HSE06+D3(BJ) predicts that rhombohedral GaBP2 (space group R3m) (+3% uniaxial strain along [1-100], other dimensions held) has a computed band gap of 1.12 eV.
HSE gives orthorhombic Mg2Cd3ZnSe6 (space group C222) a computed smallest direct gap of 2.240 eV.
GGA-PBEsol gives tetragonal BaPbF4 (space group P4/mmm) a transverse speed of sound in a polycrystal of 1.955 km/s and an elastic Debye temperature of 248.7 K.
GGA-PBEsol predicts that In3Ga2P3Sb2 (space group R3m) has an elastic constant C44 of 23.03 GPa, a Poisson's ratio (Hill average) of 0.286, a Vickers hardness (empirical estimate) of 4.268 GPa, a longitudinal speed of sound in a polycrystal of 4.293 km/s, a transverse speed of sound in a polycrystal of 2.350 km/s and an elastic Debye temperature of 261.3 K.